First-principles data

formula	space group	case	method	remark	result	measured
Cs2SnF2Br4	C2/m, No. 12	-	GGA-PBEsol	-	ΔE_f -1.86 eV atom⁻¹	-
Pd2PtC2	C2	-	PET-OMat-S (machine-learned potential)	without LO-TO splitting	highest phonon wavenumber at q = 0 (without LO–TO splitting) 635 cm⁻¹	-
fcc Al	-	-	r²SCAN	-	lattice parameter a 3.994 Å; mass per unit volume 2.812 g/cm3; mean nearest-neighbour (NN) spacing 2.824 Å; shortest center-to-vertex distance in the Al coordination polyhedron 2.824 Å; maximum distance from Al to its first-shell neighbors 2.824 Å	a = 4.05 Å, density = 2.7 g/cm³ (cubic, 293 K)
YScTa2O8	I-4	-	HSE	-	calculated band gap 5.58 eV	-
anti-CdCl2-type Y2C	-	ε_biax = +1.5% in the (10-10) plane, all other strains zero	r²SCAN	-	calculated band gap 0.00 eV	unstrained Y2C (R-3m): band gap = 0 eV (metallic, no gap)
CaTiBr5	C2/c, No. 15	-	HSE	doubtful	effective mass of electrons 3.00 m₀	-
Cs2NaMnClF5	I4mm, No. 107	-	PBEsol+DMFT	-	largest local d moment surviving at long times in the paramagnet 3.912 μ_B; instantaneous d-shell moment (maximum over sites) 3.960 μ_B	-
Cu2Co3	Fmmm, No. 69	at p = 5 GPa	GGA-PBEsol	-	calculated band gap 0.00 eV	-